Simulation summary

Compound & Space group & Method & Formation energy from the elements [eV/atom] \\
\hline
orthorhombic Ca$_{8}$AlSn$_{2}$ & Immm & r²SCAN & -0.4 \\
orthorhombic lanthanum yttrium sulfide (LaYS$_{3}$) & Pnma & r²SCAN+rVV10 & -2.5 \\
monoclinic C$_{14}$H$_{16}$B$_{2}$F$_{4}$N$_{4}$ & P2$_{1}$/c & r²SCAN+rVV10 & -0.5 \\
orthorhombic K$_{2}$MgSiO$_{4}$ & Pca2$_{1}$ & r²SCAN & -2.7 \\
orthorhombic gold(I) phosphide (Au$_{3}$P) & Pmmn & r²SCAN & 0.2 \\
tetragonal Ba$_{2}$Sc$_{2}$Sb$_{2}$S & I4/mmm & r²SCAN+rVV10 & -1.5 \\
monoclinic Ac$_{2}$AgP$_{2}$O & C2/m & r²SCAN & -1.9 \\
monoclinic Y$_{2}$Sc$_{3}$Rh$_{2}$ & C2/m & r²SCAN & -0.6 \\
C6H8Br2Cl4N4Pd & C2/c & r²SCAN+rVV10 & -0.3 \\
trigonal NaTlCdCl$_{6}$ & P$\bar{3}$1c & r²SCAN+rVV10 & -1.4 \\
monoclinic Ta$_{2}$PdPt$_{6}$ & C2/m & r²SCAN & -0.6 \\
monoclinic Cu$_{2}$AsF$_{6}$ & C2/c & r²SCAN+U+rVV10 & -1.8 \\
Ti3Cu4Ge2 & P-62m & r²SCAN & -0.4 \\
orthorhombic cobalt(III) phosphate (CoPO$_{4}$) & Cmcm & r²SCAN+U & -1.9 \\
orthorhombic CaY$_{5}$Zn$_{6}$ & Cmmm & r²SCAN & -0.4 \\
monoclinic CsBa$_{2}$Cl$_{5}$ & P2$_{1}$/c & r²SCAN+rVV10 & -2.9 \\
tetragonal Ni$_{9}$RhPt$_{2}$ & P4/mmm & r²SCAN & -0.1 \\
EuZr4(PO4)6 & R-3 & r²SCAN & -3.0 \\
rhombohedral Tl$_{2}$HoInI$_{6}$ & R3 & r²SCAN+rVV10 & -1.0 \\
tetragonal ScMg$_{8}$ & I4/mmm & r²SCAN & 0.0 \\
RbZnIn2Br5 & I4/mcm & r²SCAN+rVV10 & -1.1 \\
Sc2TiAuO & P4/mmm & r²SCAN & -1.6 \\
orthorhombic Li5WBr8 & Cmmm & r²SCAN+U & -1.4 \\
tetragonal PtAu$_{5}$Zn$_{8}$ & I$\bar{4}$ & r²SCAN & -0.2 \\